Calculated properties

single Bi adatom on a freestanding 1T-HfSe2 monolayer; r²SCAN+rVV10+SOC (remark: depends on the cell's size; such values missed their lab check); trap level E_t − E_v (0/−) 1.23 eV; trap depth E_c − E_t (0/−) -0.44 eV; Fermi-level position of the 0/-1 charge-state transition, with the vacuum level as zero -4.49 eV
baddeleyite-type hafnia, Au at the Hf position, net spin moment: 1 μB for charge 0, 0 μB for charge -1; r2SCAN (remark: one charge is never the lowest (negative U); this method missed its lab check); trap level E_t − E_v (0/−) 0.44 eV; trap depth E_c − E_t (0/−) 4.14 eV
magnesia, missing Mg atom, global-minimum configuration found for each charge state; HSE06 (remark: not checked against measurements); trap level E_t − E_v (0/−) 0.75 eV; ∂(ε(0/-1) − E_VBM)/∂P 3 meV/GPa; pressure dependence of the (0/-1) level depth below E_C, d(E_C − E_T)/dP 61 meV/GPa
Ge_Sn defect in a free-standing SnO monolayer; r²SCAN+rVV10+SOC (remark: one charge is never the lowest in HSE06 (negative U); an unsure charge correction; such values missed their lab check); trap level E_t − E_v (2+/+) 0.20 eV; trap depth E_c − E_t (2+/+) 3.21 eV; Fermi-level position of the +2/+1 charge-state transition, with the vacuum level as zero -5.66 eV
carbon (Fd-3m, cubic), Cu at a substitutional site, net spin moment: 3 μB for charge 0, 2 μB for charge -1; HISS (remark: this method missed its lab check); trap level E_t − E_v (0/−) 3.05 eV; trap depth E_c − E_t (0/−) 2.97 eV
I_S defect in a free-standing 2H-WS2 monolayer; dielectric-dependent range-separated hybrid r²SCAN (remark: such values missed their lab check); trap level E_t − E_v (+/0) 1.68 eV; trap depth E_c − E_t (+/0) 1.24 eV; Fermi-level position of the +1/0 charge-state transition, with the vacuum level as zero -4.75 eV; trap level E_t − E_v (0/−) 2.64 eV; trap depth E_c − E_t (0/−) 0.29 eV; Fermi-level position of the 0/-1 charge-state transition, with the vacuum level as zero -3.80 eV
MgAl2O4 spinel (Fd-3m), Li on Mg's site; DD-RSH-CAM (remark: a lower state may be missing; the host's gap may be too wide; this method missed its lab check); trap level E_t − E_v (0/−) 2.58 eV; trap depth E_c − E_t (0/−) 6.66 eV
cubic STO (Pm-3m, cubic), Mo at the Ti position; DD-RSH-CAM (remark: less sure for a partly filled d or f shell); trap level E_t − E_v (2+/+) 2.78 eV; trap depth E_c − E_t (2+/+) 1.49 eV
4H-silicon carbide, Cu at the Si position, global-minimum configuration found for each charge state; HSE06 (remark: not checked against measurements); trap level E_t − E_v (−/2−) 1.95 eV; ∂(ε(-1/-2) − E_VBM)/∂P 6 meV/GPa; pressure dependence of the (-1/-2) level depth below E_C, d(E_C − E_T)/dP -4 meV/GPa
rhombohedral antimony(III) telluride (R-3m, rhombohedral), Zr at the Sb position; HSE06 + a hydrogenic model with r²SCAN's band mass (remark: an unsure finite-size correction; spin-orbit coupling matters here, and is left out; less sure for a partly filled d or f shell; this method missed its lab check); trap level E_t − E_v (+/0) 0.43 eV; trap depth E_c − E_t (+/0) 0.00 eV
O on S's site in free-standing monolayer SnS (puckered); r²SCAN+rVV10 (remark: the same atoms are lower as another defect; such values missed their lab check); trap level E_t − E_v (0/2−) 2.02 eV; trap depth E_c − E_t (0/2−) -0.15 eV; Fermi-level position of the 0/-2 charge-state transition, with the vacuum level as zero -2.94 eV
monoclinic ZrO2 (P21/c), Rh on Zr's site; r²SCAN with HSE06 band edges (remark: less sure for a partly filled d or f shell; the host's gap may be too narrow); trap level E_t − E_v (2+/+) 0.72 eV; trap depth E_c − E_t (2+/+) 4.49 eV; trap level E_t − E_v (+/0) 1.29 eV; trap depth E_c − E_t (+/0) 3.91 eV; trap level E_t − E_v (0/−) 2.01 eV; trap depth E_c − E_t (0/−) 3.20 eV